Simulation summary

1. YZrZn₄ (F4̄3m): r²SCAN DOS within ~0.2 eV of EF 1.114 states/eV per atom